Simulation summary

According to r²SCAN, a neutral vacant N site (Va_N) (site 2 of 8) in Sc3InAl4N8 [Pm, No. 6] (48-atom cell) has a total spin moment per cell of 1 Bohr magnetons and a maximum atom-resolved spin moment of 0.103 Bohr magnetons.